Simulation summary

formula & space group & functional & remark & energy of mixing from Ti3Te2 and Ti3Se2 in the I4/mmm structure [meV/atom] \\
\hline
ordered Ti$_3$Te$_{1.5}$Se$_{0.5}$ & Amm2 & rMS-RPBEl & doubtful: it includes the strain energy of another functional's geometry & 4.576 \\